We ran HSE06 on r2SCAN+rVV10 geometries on B1-phase AlN with Mg occupying 12.5% and Mo occupying 4.17% of cation sites (no applied stress, one SQS realization with cell contents Al40Mg6Mo2N48) (remark: this method missed its lab check) and found that its calculated band gap (counting any defect levels) is 1.48 eV.
When the gas-phase dissociative ionization e⁻ + SiH2Br → SiHBr + H⁺ + 2 e⁻ is calculated with B2GP-PLYP-D3(BJ)//ωB97X-D3(BJ) (remark: not checked against measurements), the thermochemical threshold energy at 0 K is 16.07 eV.
We ran r2SCAN meta-GGA on an In atom (neighbours O at 2.10, 2.16, 2.19, 2.20 and 2.23 Å; nearest metal Zn at 2.95 Å; 2.63 Å from the defect) at an O vacancy holding one H (charge 0; as H on metal; the missing O was bonded to 1 In and 3 Zn; nearest metals In at 1.9 Å, Zn at 1.9 Å, In at 2.4 Å, In at 2.6 Å and Zn at 3.2 Å) in amorphous InZnO_x (In/Zn = 1/2) (remark: a learned potential made the glass; it may ionize in a larger cell; this form is never the stable one in HSE06) and found that its net s spin on the atom (in its PAW sphere) is 0.002 electrons, its net p spin on the atom (in its PAW sphere) is 0.001 electrons and its net d spin on the atom (in its PAW sphere) is 0.001 electrons.
When the gas-phase dissociation TiCl3Br → TiCl2Br + Cl is calculated with r2SCAN-D4//ωB97X-D3(BJ) (remark: not checked against measurements), the bond dissociation energy at 0 K is 4.16 eV.
We ran optB88-vdW//rev-vdW-DF2 on the reaction Ni(acac)2* → Ni(CH3C(O)CC(CH3)O)(acac)* + H* on Al/Ni-terminated NiAl(110) precovered with 1.8 acac per nm² (1.64 nm² cell, acac: acetylacetonate) (remark: the same calculation in rev-vdW-DF2 missed its lab check on clean surfaces' barriers; it binds differently on the clean surface) and found that its energy of the transition state less that on the clean surface, both relative to the gas is -0.70 eV.
We ran r2SCAN on PBEsol geometries on Sb on Mo's site at the 1/2⟨111⟩ 71° mixed dislocation in Mo (Im-3m) (Burgers vector 1/2⟨111⟩, line along ⟨111⟩, glide plane (110), one defect per 8.1 Å of line) (remark: this method missed its lab check in other metals) and found that its binding energy to the dislocation (positive if they attract) is 1.00 eV.
We ran scalar-relativistic r2SCAN on the Ru + Lu system (two neutral atoms in free space) (lowest electronic state found, classical scattering, repulsive part of the potential, vs. center-of-mass energy) (remark: not checked against measurements) and found that its momentum-transfer cross section (at 100 eV) is 4.57 Å², its momentum-transfer cross section (at 300 eV) is 3.12 Å², its momentum-transfer cross section (at 1000 eV) is 1.87 Å² and its momentum-transfer cross section (at 3000 eV) is 1.06 Å².
We ran optB86b-vdW on r2SCAN geometries on the Ru_{Al} defect in hexagonal Ti2AlN (P63/mmc) (remark: not checked against measurements) and found that its solution energy (against bulk Ru and bulk Al) is 0.64 eV.
We ran RPBE//rev-vdW-DF2 on cyclo[CH2CH2CH2CHCH]/PtSi(011), Si-terminated (axes b < a < c) (remark: the same calculation in rev-vdW-DF2 missed its lab check) and found that its adsorption energy (negative if bound) is -0.92 eV and its formation energy (against CH4(g) and H2(g)) is 4.45 eV.
We ran DD-PBE0 + transition-state theory with r2SCAN prefactors on oxygen vacancy (V_O) in amorphous indium gallium zinc oxide with In:Ga:Zn = 3:1:1 (structure 1, 168 atoms per cell) (remark: a learned potential made the glass; not checked against measurements) and found that its activation energy of the defect's diffusivity (charge +2, 100 to 400 °C) is 1.52 eV and its log10 of the diffusivity's Arrhenius prefactor in cm²/s (charge +2, 100 to 400 °C) is 0.0.
When gaseous NiCl2(NCMe)⁺ (doublet, cation of: (acetonitrile)dichloronickel) is calculated with ωB97X-D3(BJ), the zero-point energy is 1.352 eV.
When a Ga atom (bonded to 4 O; 3.51 Å from the defect) at an O vacancy holding one H (charge -1; as H on metal; the missing O was bonded to 1 In, 1 Ga and 1 Zn; nearest metals Ga at 1.8 Å, Zn at 2.0 Å, In at 2.5 Å, Zn at 3.0 Å and Zn at 3.3 Å) in amorphous In-Ga-Zn oxide (In:Ga:Zn = 2:1:2) is calculated with HSE06 on r2SCAN geometries (remark: such values missed their lab check; a learned potential made the glass; it may ionize in a larger cell; metals trap two of the electrons, and in HSE06 such forms are almost never as stable as charge +1; includes a lasting rearrangement of the glass), the quadrupole coupling C_Q of ⁷¹Ga is -8.0 MHz.
When low-density amorphous InGaZnO4 (mass density 5.24 g/cm³) containing an F_i defect (site where it relaxes to a fluoride ion in the -1 charge state, F coordinated to Zn (2.04 Å) and In (2.20 Å), Fermi level at the CBM, relative to ½F2) is calculated with HSE06 hybrid DFT (remark: a learned potential made the glass; not checked against measurements; one site in one model), the formation energy (charge -1) is -3.20 eV.
We ran r2SCAN meta-GGA on N on O's site in YAG (Y3Al5O12) (Ia-3d) and found that its distance from the N atom to its nearest neighbour, Al (charge 0) is 1.84 Å and its displacement of the N atom from the lattice site (charge 0) is 0.08 Å.
We ran harmonic transition-state theory on RPBE//rev-vdW-DF2 on the surface reaction Ta(CH3O)3(NH2)* → Ta(CH3O)3* + NH2* on the N termination of ε-phase TaN(10-11) and found that its log10 of the forward rate constant in s⁻¹ (200 °C) is 7.1, its log10 of the forward rate constant in s⁻¹ (300 °C) is 8.5, its log10 of the forward rate constant in s⁻¹ (400 °C) is 9.5 and its log10 of the backward rate constant in s⁻¹ (300 °C, per site at unit coverages) is 5.0.
We ran transition-state theory on rev-vdW-DF2//r2SCAN+rVV10 on the reaction [C2H3O2]* + Ru(EtCp)(dmpd) → dmpd* + [C2H3O2]Ru(EtCp)* (Ru(EtCp)(dmpd) = (2,4-dimethylpentadienyl)(ethylcyclopentadienyl)ruthenium) at a full inhibitor layer of acetic acid (bound by AcOH → C2H3O2* + ½ H2; 7.6 per nm²) on clean (0001) facet of Ru (supercell area 1.57 nm², p_gas = 10 Pa) (remark: not checked against measurements; a surface atom is drawn up, over an unknown barrier; from a constrained structure, not a true saddle; its electronic state is in doubt; the final products' energy is unknown; with estimated vibrations) and found that its log10 of the net rate per site in s⁻¹, ignoring competing reactions (150 °C) is -96.8, its log10 of the net rate per site in s⁻¹, ignoring competing reactions (250 °C) is -78.5 and its log10 of the net rate per site in s⁻¹, ignoring competing reactions (350 °C) is -66.1.
We ran HISS on the (C_{i} + Ga_{Si}) complex in diamond cubic Si (Fd-3m) (total spin moment of 0 μB in the +1 charge state and 1 μB in the 0 charge state, with a metastable structure in the 0 charge state) (remark: it has rearranged away from the named sites; one vibration describes it poorly; such values missed their lab check) and found that its Huang Rhys factor (charge +1, from the geometry of charge 0) is 43, its effective phonon energy (charge +1, along the +1/0 configuration coordinate) is 12 meV, its effective phonon energy (charge 0, along the +1/0 configuration coordinate) is 11 meV and its emission width at 0 K (hole capture at charge 0) is 0.09 eV.
We ran r2SCAN+rVV10 on initially bare GaAs(110), after adsorbing 8.9 Cl per nm² (1.35 nm² cell) (remark: a rebuilt layer, which a real surface needn't reach) and found that its mean Bader charge (added Cl bonded to 2 Ga) is -0.61 e and its mean Cl-Ga bond length (added Cl bonded to 2 Ga) is 2.383 Å.
When O at a vacancy trap on the Nb sublattice of tetragonal NbAl3 (I4/mmm) (O coordination: 4 Al, incl. E_f(V_Nb) vs. elemental Nb, O source: H2O, H2 released) is calculated with RPBE on rescaled r2SCAN geometries (remark: not checked against measurements), the solution energy (without zero-point energy) is 1.80 eV and the solution energy (with zero-point energy from r2SCAN) is 1.57 eV.
We ran HSE06 on r2SCAN geometries on an O atom (bonded to 3 In and 1 Ga at 1.92 to 2.24 Å) in a-In–Ga–Zn–O with cation ratio In:Ga:Zn = 4:2:3 (no defects, quench #3) (remark: such values missed their lab check; a learned potential made the glass) and found that its quadrupole coupling C_Q of ¹⁷O is 1.69 MHz.
We ran HSE06 on r2SCAN+rVV10 geometries on bilayer InSe (parallel, AbbA BccB stacking) (sites labeled bottom to top, uppercase for anions, external vertical electric field D/ε0, upward taken as positive, frozen geometry) (remark: not checked against measurements) and found that its calculated band gap at -2 V/nm is 1.813 eV, its calculated band gap at 0 V/nm is 1.869 eV and its calculated band gap at 2 V/nm is 1.824 eV.
When the gas-phase reaction Zn(OEt)2 + H2O → Zn(OH)(OEt) + EtOH is calculated with ωB97M(2)//PBE0-D3(BJ) (remark: not checked against measurements; the saddle lies below the separated products; the reactants first form a complex; the barrier from the reactants' complex may be much higher), the activation enthalpy at 298 K (one step, from separated reactants) is -20.8 kJ/mol.
We ran transition-state theory on ωB97M-V//PBE0-D3(BJ) on the gas-phase reaction Hf(NMe2)4 + H2O → Hf(NMe2)3(OH) + HNMe2 (remark: not checked against measurements; the reactants first form a complex; the barrier from the reactants' complex may be much higher) and found that its log10 of the rate per molecule in s⁻¹ under 100 Pa of the co-reactant (200 °C) is 4.4, its log10 of the rate per molecule in s⁻¹ under 100 Pa of the co-reactant (300 °C) is 4.0 and its log10 of the rate per molecule in s⁻¹ under 100 Pa of the co-reactant (400 °C) is 3.7.
We ran r2SCAN+rVV10 on the reaction Si-Si + HF → Si-F + H-Si of one molecule with one Si-Si bond in hydrogenated amorphous silicon carbide (SiC:H) with 42% H (modelled as Si40C44H60) (at one 2.47 Å bond picked for a low transition state, with the attacked Si bonded to 3 C and 1 Si, and the leaving Si to 3 C and 1 Si at angles of 101°, 110° and 119° to the bond, in the product) (remark: the glass is a bond-switching model) and found that its distance from the attacked Si to the leaving Si is 3.58 Å, its distance from the attacked Si to the molecule's F is 1.63 Å, its distance from the molecule's F to the transferred H is 1.99 Å and its distance from the leaving Si to the transferred H is 1.46 Å.